GGA-PBEsol gives ordered LaNiGe0.5Si0.5 in P-6m2, no. 187 a bulk elastic modulus of 97 GPa.

GGA-PBEsol gives CoLaBaSe4 in I4mm, no. 107 a bulk elastic modulus of 55 GPa.

GGA-PBEsol predicts that ordered CsNa0.5Li0.5S in P-4m2, no. 115 has a bulk elastic modulus of 24 GPa.

r²SCAN predicts that W5Ta3 in Im-3m, no. 229 has a bulk elastic modulus of 275 GPa.

MACE-MPA-0 (machine-learned potential) predicts that IrCoNb2Zr2Si4 in C222, no. 21 has a bulk elastic modulus of 168 GPa.

HSE predicts that Ga2AuLa3 in P4/mmm, no. 123 has a bulk elastic modulus of 57 GPa.

rVV10 predicts that Bi3SbSe6 in Pm, no. 6 has a bulk elastic modulus of 37 GPa.

GGA-PBEsol predicts that Ta3Ti2 in I4/mmm has a bulk elastic modulus of 161 GPa.

MACE-MPA-0 (machine-learned potential) predicts that Zr4In2BC in P-3m1 has a bulk elastic modulus of 109 GPa.

PET-OMat-S (machine-learned potential) predicts that Al2Zr2Sc4ON in I4/mmm, no. 139 has a bulk elastic modulus of 113 GPa.

PET-OMAD-S (machine-learned potential) gives MoTaAs2 in Imm2, no. 44 a bulk elastic modulus of 183 GPa.

PET-OMat-S (machine-learned potential) gives In5B2Sb7 in I-4m2, no. 119 a bulk elastic modulus of 47 GPa.

GGA-PBEsol predicts that Al2In2NSb3 in Pmm2, no. 25 has a bulk elastic modulus of 61 GPa.

GGA-PBEsol predicts that NaRbAsH in P3m1, no. 156 has a bulk elastic modulus of 16 GPa.

r²SCAN predicts that AlPdHf4 in I422, no. 97 has a bulk elastic modulus of 128 GPa.

Stillinger-Weber (force field) predicts that ordered Cd0.125Hg0.125Zn0.75Se in P3m1, no. 156 has a bulk elastic modulus of 62 GPa.